First-principles data

Sn4GeSi3 in Pmm2, No. 25, (010) in-plane biaxial strain of +2.4% by PET-OMat-S (machine-learned potential) => average volume per atom 29.4 Å^3/atom
Cd2SSe in P-4m2, No. 115 by DFT (LDA) => average volume per atom 25.9 Å^3/atom
Hf4Se7Te in Pm, +3% biaxial strain in the (001) plane by PET-OMAD-S+D3(BJ) (machine-learned potential) => average volume per atom 24.1 Å^3/atom
SnSiO4 in Cmmm, No. 65, (010) in-plane biaxial strain of +1.5% by rigid-ion Morse (force field) => average volume per atom 10.3 Å^3/atom